Calculated properties

NbSi2 (space group P6222), Rh impurity, element-rich limits at μ_i = μ_i(pure element) or where a vacancy formation energy reaches zero, other compounds neglected by optB86b-vdW on r2SCAN geometries (remark: the same calculation in r2SCAN missed its lab check; this route is in doubt) → equilibrium activation energy Q for diffusion via Nb vacancies in the Nb-rich limit, measured from its lowest-energy site 8.75 eV, activation energy for Nb-vacancy-mediated diffusion at equilibrium under Si-rich conditions, referenced to the most stable site 6.47 eV